Simulation summary

According to ωB97X-D3(BJ), the saddle point for the gas-phase GeH2I2 + HI → GeHI3 + H2 protonolysis reaction (along the singlet reaction coordinate) has a r_Ge–H (breaking bond) of 1.79 Å, a Mayer bond order for the Ge-H bond being cleaved of 0.37, a r_H–I (breaking bond) of 2.11 Å, a Mayer bond order for the H-I bond being cleaved of 0.27, a bond-forming Ge···I distance of 2.95 Å and a forming-bond Ge-I Mayer BO of 0.58.

According to ωB97X-D3(BJ), the product complex of the gas-phase ligand exchange GeH4 + Al(CH3)2Cl → GeH3Cl + AlH(CH3)2 (singlet) has a distance between the Ge and H atoms whose bond is broken in the reaction of 2.87 Å, a Ge-H Mayer bond order (bond broken by the reaction) of 0.05, a distance between the Al and Cl atoms whose bond is broken in the reaction of 2.53 Å, an Al-Cl Mayer bond order (bond broken by the reaction) of 0.33, a germanium–chlorine distance for the bond that the reaction forms of 2.20 Å and a Ge–Cl Mayer BO (bond made in the reaction) of 0.84.